According to r2SCAN+rVV10, Hf2TeSe in P4mm has a volume of 21.8 Å³ per atom.